PBEsol on rescaled r²SCAN geometries run on Cu [Fm-3m], Al-Ti pair (Al on Cu's site and Ti on Cu's site), 108-site supercell, 2.72 Å apart, on lattice sites 2.53 Å apart, sharing 4 host neighbours (remark: the same calculation in r2SCAN missed its lab check on indium's pairs in Cu and Ag) finished: binding energy (positive if they attract) = -0.146 eV
PBEsol on rescaled r²SCAN geometries run on aluminium [Fm-3m], Si_Al-O_i pair, 108-atom host supercell (remark: not checked against measurements; takes r2SCAN's k-mesh correction, which is too large for this functional; may not be converged with the k-mesh) finished: binding energy (of the most stable configuration found, positive if they attract) = 0.022 eV